PBEsol predicts that Co2NiCu (P4mm, tetragonal) has a mean atomic volume of 10.6 Å³ per atom.